Calculated properties

oxygen interstitial near the interface between orthorhombic Hf0.5Zr0.5O2(100) and amorphous SiO2 (site in a-SiO2 at 1.0 Å from interface no. 2, bound to 1 O in the +2 state and to 1 Hf plus 1 Si in the -2 state) was studied in HISS (remark: one site in one model; a metastable level in HSE06; includes a wider rearrangement of the stack; the same calculation in HSE06 missed its lab check), where its E(+1/0) − Ev, orthorhombic Hf0.5Zr0.5O2 equals 3.43 eV.

Within r2SCAN+rVV10, a 4-atom cobalt cluster adsorbed on the α-cristobalite SiO2(101) surface bearing 2.4 trimethylsiloxy and 2.4 OH groups per nm² (energetically best mounded or standing shape) (remark: may include a change of the surface itself; an atom lies within the surface) is found to have a shortest Co-Co distance in the cluster of 2.20 angstrom, a shortest bond length to surface O of 1.95 angstrom, a total Bader charge of the cluster of 0.67 e, a net Hirshfeld spin moment of the cluster of 8.0 μB and a cluster–substrate binding energy excluding the relaxation of the detached cluster (positive = bound) of 2.27 eV.

Within r2SCAN on HSE06 geometries, a chlorine-for-oxygen substitution neighboring a silicon-for-zirconium substitution in monoclinic ZrO2 [P21/c] (charge 0, spin 1/2, on the O site with 3 Zr at a mean 2.09 Å, about C1 symmetry, nucleus: Zr with 7 O at 2.07 to 2.27 Å, 3.18 Å from the atom with the most spin) (remark: not checked against measurements; this charge is never the stable one) is found to have a ⁹¹Zr quadrupole coupling constant CQ of -13.8 MHz.

Within rev-vdW-DF2, ZrCl2* on Al-terminated D0₂₃ (tI16) ZrAl3(110) (remark: this method missed its lab check) is found to have a formation energy, ΔE_form, using solid Zr, HCl gas and H2 gas as references of -3.97 eV.

Within HSE06 on r2SCAN geometries, a Ga atom (bonded to 4 O at 1.81 to 1.85 Å) in amorphous Ga-Zn oxide (Ga:Zn = 1:5) (defect-free, quenched sample 6) (remark: such values missed their lab check; a learned potential made the glass) is found to have a NQCC C_Q for Ga-71 of 6.8 MHz.

Within rev-vdW-DF2, atomic H adsorbed on Si-terminated PtSi(011) (axes b < a < c) precovered with 7.6 Pt per nm² (1.58 nm² cell) (remark: the surface itself rearranges; the layer rearranges into a lower form than its reference) is found to have a Bader net charge Q_ads of -0.04 e, a change in work function due to adsorption of 0.01 eV and a largest harmonic frequency of the adsorbed species of 2126 cm-1.

Within r2SCAN on HSE06 geometries, a lithium-for-aluminum substitution neighboring interstitial hydrogen in wurtzite AlN (charge +1, spin 1, about Cs symmetry, nucleus: Al with 4 N at 1.86 to 1.94 Å and 1 Li at 2.54 Å, 1.94 Å from the atom with the most spin, mean of 2 alike) (remark: the ground state is unsure) is found to have a ²⁷Al nuclear quadrupole coupling constant (NQCC) of 8.18 MHz and an atomic spin population (Voronoi partitioning) of -0.001 electrons.

Within dielectric-dependent r2SCAN hybrid on r2SCAN geometries, interstitial sodium at an a-type threading edge dislocation (TED) in GaN [P63mc] (Burgers vector 1/3⟨11-20⟩, line along [0001], glide plane (1-100), core structure: 5/7 ring, one defect per 10.4 Å of line) (remark: the same calculation in r2SCAN missed its lab check in Si) is found to have an Eb to the dislocation (q = +1, Eb > 0 attractive) of 3.44 eV.

Within r2SCAN+rVV10, perovskite SrTiO3 with 4 Nd for Sr and 4 Al for Ti in 8 formula units (one quasi-random cell, stress-free, space group Cc, pseudocubic axes a ≤ b ≤ c) (remark: not checked against measurements; omits the quantum motion that keeps real SrTiO3 non-polar; includes local shifts around the defects) is found to have an average polar displacement of Ti along a of 0.009 angstrom, a mean polar displacement Δ_Ti along b of 0.010 angstrom, a mean polar off-centring of titanium along the c axis of 0.010 angstrom and a polarization estimated from nominal ionic charges of 1.0 μC/cm2.

Within PBEsol, the band of the antisymmetric C-H stretch of CH3 bonded to Si (2 modes per cell) at the reacting site after the step SiH3CH3(g) → SiH2CH3* + H* (at the two atoms of one dimer (bare Si and bare Si)) on clean 2×1-reconstructed Si0.25Ge0.75(001) surface (2.5 nm² surface cell) (remark: not checked against measurements; the product may have lower forms; rough, from few k-points) is found to have an IR intensity per cell summed over both in-plane directions of 3.4 km/mol.

the second transition state in the aqueous cleavage of the Si-P bond of SiH2(OH)-PH2 (a cluster model of phosphorus-doped silicon) by F⁻ with NH4⁺ (3 further explicit waters, etchant at 1 mol/L, its parts already together, associative path; at this point: Si-P breaks) was studied in B3LYP-D4/C-PCM, where its length of the Si–P bond to the leaving group equals 3.090 angstrom and its abs(ν_imag) equals 105 cm-1.

Within HSE06 on r2SCAN geometries, In2O3 (Ia-3) with Se on 2.08% of the O sites (9.5×10²⁰ cm⁻³) (periodic array of neutral dopants, at the undoped r2SCAN lattice, no spin-orbit coupling) (remark: this method missed its lab check; other states lie between the host-like edges) is found to have a theoretical change in the gap between the host-like VBM and CBM on doping of 0.075 eV.

interstitial H in amorphous In-Si oxide (In:Si = 14:1) (mean over samples, Fermi level at the conduction band minimum, against ½H2) was studied in HSE06 (relaxed in HSE06) (remark: a learned potential made the glass; not checked against measurements), where its ΔEf of the most stable configuration among the sites, q = +1 equals -1.50 eV and its most-stable-site formation energy (charge -1, only hydridic H counted at -1) equals 1.11 eV.

An O atom (neighbours Ga at 1.75 Å (which has 4 O), Ga at 1.80 Å (4 O); 2.48 Å from the defect) at an O vacancy holding two H (charge 0; as two H on metals; the missing O was bonded to 3 Ga; nearest metals Ga at 1.9 Å, Ga at 2.2 Å, Ga at 2.6 Å, Ga at 2.7 Å and Ga at 2.9 Å) in am-Ga2O3 was studied in r2SCAN (remark: not checked against measurements; a learned potential made the glass; with the core hole its sign may differ), where its initial-state ΔBE(O 1s) vs. the O mean in the defect-free film equals -0.96 eV and its initial-state O 1s core-level binding energy shift relative to the same atom in the defect-free structure equals -1.41 eV.

Si3H8* → SiH3SiH2SiH2* + H* on CoSi(100) (Co/Si-terminated) with 0.6 nm⁻² of preadsorbed 1,4-diisopropyl-1,4-diazabutadiene (1.56 nm² cell, iPr-dad: 1,4-diisopropyl-1,4-diazabutadiene) was studied in harmonic transition-state theory on optB88-vdW//rev-vdW-DF2 (remark: the same calculation in rev-vdW-DF2 missed its lab check on clean surfaces' barriers; an adsorbed state may be short-lived), where its log10(k_rev/s⁻¹) at 300 °C, per site at unit coverages equals 8.3.

Within harmonic transition-state theory on r2SCAN+rVV10//rev-vdW-DF2, the reaction Ir(EtCp)(cod)* → Ir(cyclo[C(CHCH3)CHCHCHCH])(cod)* + H* on Ir(211) precovered with 7.7 O per nm² (1.82 nm² cell, cod: 1,5-cyclooctadiene) (remark: the same calculation in rev-vdW-DF2 missed its lab check on clean surfaces' barriers; may be too fast, as any rise to the separated fragments isn't counted) is found to have a 200 °C forward rate constant, log10(k/s⁻¹) of -0.1, a 300 °C forward rate constant, log10(k/s⁻¹) of 2.2 and a 400 °C forward rate constant, log10(k/s⁻¹) of 3.8.

An oxygen vacancy neighboring interstitial hydrogen in ZrSiO4 [I41/amd] (charge -2, spin 1/2, about C1 symmetry, nucleus: Si with 3 O at 1.70 to 1.72 Å, 2.75 Å from the atom with the most spin) was studied in PBEsol on HSE06 geometries, where its atomic spin population (Voronoi partitioning) equals 0.065 electrons.

Within r2SCAN, a regular Si-Si bond with added N near the interface of SiO2 on Si0.75Ge0.25(001) strained to Si (1.6 Å into the Si0.75Ge0.25 from interface 1) (remark: one site in one model; its rebonding leaves an atom further out short of a bond; not checked against measurements) is found to have a N binding energy at fixed charge state q = 0 (free-atom reference, positive = bound) of 5.98 eV and a BE w.r.t. free N atom (positive = bound, EF at Si0.75Ge0.25 CB edge) of 6.29 eV.

Within rev-vdW-DF2, outward O diffusion at IrSi(011) (Si-terminated) (axes b < a < c, outward move of the weakest-bound O from an adlayer of 5.1 atoms/nm² (4 per cell), from its most stable site no more than 2.15 Å below the surface to the most stable surface site, other O atoms left on the surface) (remark: not checked against measurements; the layer reconstructs the surface, and other reconstructions may be lower; a whole plane shifted sideways, so it may depend on the slab's size; metastable, as a structure with another adatom moved lies lower; the saddle leads to a state with another adatom moved; not the effective barrier, as the route passes a lower minimum that would trap the atom) is found to have an ETS − EIS without zero-point energy of 0.28 eV.

a 180°-twisted heterobilayer of MgCl2 atop ZrS2 with the stacking sequence AbC BaC (stacking written from the bottom layer up, anion sites capitalized, lattice mismatch fully accommodated by strain) was studied in r2SCAN+rVV10 (remark: not checked against measurements), where its total energy relative to the AbC AcB stacking equals 7.11 meV per unit cell, its interlayer distance between facing atomic planes equals 3.148 angstrom, its ΔV (top vacuum − bottom vacuum) equals 72.6 mV, its interlayer shear frequency ωS in the rigid-layer model equals 16.8 cm-1, its interlayer breathing mode of rigid layers equals 39.8 cm-1 and its transferred electron density Δn (bottom layer → top layer) equals -1.76 ×10¹² cm⁻².

Within optB88-vdW on rev-vdW-DF2 geometries, an ordered monolayer of the amine C8H19N (R-NH2 → RNH2*, R = octyl) on pristine (10-10) surface of wurtzite ZnO (3.98 molecules per square nanometre, with 2 in the computational cell) (remark: not checked against measurements) is found to have a per-molecule reaction energy ΔEr (from the uncoated surface and gaseous reactant, ΔEr < 0 favorable) of -2.29 eV.

a Ga vacancy near the interface of HfO2 on GaAs(110) (1.1 Å into the GaAs from interface 2, the lower (110) face of GaAs against HfO2, at a site bonded to 3 As + 1 O) was studied in HSE06 (remark: one site in one model; the defect moves or rebonds away from this site), where its total spin magnetisation in charge state 0 equals 1 μB, its closest O···As approach across the vacancy at charge state 0 equals 3.34 angstrom and its maximum Hirshfeld spin moment on a single atom (As), charge state 0 equals 0.54 μB.

An O atom (neighbours Ga at 1.89 Å (which has 4 O), Ga at 1.92 Å (4 O), Ga at 1.97 Å (6 O), Zn at 2.07 Å (6 O)) in amorphous ternary oxide containing gallium and zinc in a mole ratio of 5 to 1 (defect-free, melt-quenched sample 3) was studied in LAK ΔSCF on r2SCAN geometries (remark: not checked against measurements; a learned potential made the glass), where its O 1s core-level shift (CLS) from the mean O binding energy in the pristine film equals 0.44 eV.

Within HISS, an oxygen-for-fluorine substitution in cubic CaF2 (spin magnetic moments of 0 and 1 μB in charge states +1 and 0, respectively) (remark: a lower electronic state was found; one vibration describes it poorly; such values missed their lab check) is found to have a Huang–Rhys S of the final charge state +1 after a vertical transition at the geometry of charge state 0 of 51, a ħΩ (charge +1, +1/0 configuration coordinate) of 77 meV, a Huang–Rhys S of the final charge state 0 after a vertical transition at the geometry of charge state +1 of 190 and a ħΩ (charge 0, +1/0 configuration coordinate) of 31 meV.

The reaction O-BCl2* + H2O → O-BCl(OH)* + HCl (co-reactant's ligand exchange; following O-H* + BCl3 → O-BCl2* + HCl; the grafted B is bonded to one O of the surface) on (0001) surface of α-Al2O3, hydroxylated with 15.3 bridging OH per nm² (cell area 1.37 nm²) was studied in transition-state theory on r2SCAN+rVV10 (remark: this method missed its lab check on barriers; a lower path may exist), where its log10 surface reaction rate constant (s⁻¹, from the adsorbed state, 300 °C) equals 7.8 and its log10 surface reaction rate constant (s⁻¹, from the adsorbed state, 400 °C) equals 8.3.

An O atom (bonded to 1 In and 2 Ga; 3.59 Å from the defect) at an O vacancy holding one H (charge -1; as H on metal; the missing O was bonded to 1 In and 2 Ga; nearest metals Ga at 1.8 Å, Ga at 2.0 Å, In at 2.5 Å, Zn at 3.3 Å and Ga at 3.4 Å) in amorphous oxide with a metal composition of In:Ga:Zn = 1:4:1 was studied in r2SCAN (remark: not checked against measurements; a learned potential made the glass; it may ionize in a larger cell; metals trap two of the electrons, and in HSE06 such forms are almost never as stable as charge +1; without the cell's charged background, about 0.2 eV higher per unit of positive charge; with the core hole its sign may differ), where its initial-state ΔBE(O 1s) vs. the O mean in the defect-free film equals -0.04 eV and its initial-state O 1s core-level binding energy shift relative to the same atom in the defect-free structure equals 0.00 eV.

Within ωB97M-V/C-PCM//B3LYP-D4, Si cluster model Si(OH)3-SiH2SiH3 undergoing Si-Si oxidation by aqueous peroxyacetic acid (3 extra explicit H2O, [etchant] = 1 M, multistep oxidation pathway) (remark: this method missed its lab check; the change with temperature is unreliable) is found to have a base-10 logarithm of the per-bond Eyring rate in s⁻¹ at 80 °C and an etchant concentration of 1 mol L⁻¹ of -0.5.

Within PBEsol, the band of the bend of CH bonded to two C and Cu (the 8th highest in wavenumber of 8 such; one mode per cell) at the reacting site after the step RuCp2 → Ru(C5H5)* + C5H5* on bare copper (111) substrate (0.9 nm² surface cell) (remark: not checked against measurements; the product may have lower forms) is found to have an IR intensity per cell with the field normal to the surface of 0.0 km/mol.

SiH(CH3)2(a) → Si(CH3)2(a) + H(a) on the Pt(111) facet was studied in optB88-vdW//rev-vdW-DF2 (remark: the same calculation in rev-vdW-DF2 missed its lab check; no saddle was found on the path; the top lies below the separated reactants or products), where its activation energy along the proposed path, from the adsorbed reactant equals -0.01 eV.

Within r2SCAN, the recoil ejection of Hf from the surface of initially bare amorphous HfO2 surface with O replaced by 2 Br (2.5 per nm²) (Hf launched straight out along the surface normal, 3×Hf-O + 4×Hf-Br bonds, 1.62 Å under the highest atom, A = 1.19 nm², T = 0 K) (remark: a learned potential made the glass; on a coarse k-mesh that may miss the band edges) is found to have a theoretical slab band gap before the recoil of 3.63 eV.

Within r2SCAN, an O atom (bonded to 1 Ga and 3 Zn at 1.86 to 2.11 Å) in amorphous oxide with a metal composition of In:Ga:Zn = 5:1:6 (defect-free, melt-quenched sample 7) (remark: such values missed their lab check; a learned potential made the glass) is found to have a C_Q(¹⁷O) of -2.50 MHz and an asymmetry parameter of the nuclear quadrupole interaction of 0.88.

Within PBEsol ΔSCF on r2SCAN+rVV10 geometries, a surface Ga atom (bonded to 3 As, and to O of the adsorbate; 0.5 Å below the adsorbate-free surface's top heavy atom) beside intact adsorbed HCOOH on clean GaAs(110) (coverage 0.74 × 10¹⁴ cm⁻²) (remark: its lab check passed, but had no case like this) is found to have a Ga 2p3/2 BE shift from the substrate signal of 0.20 eV.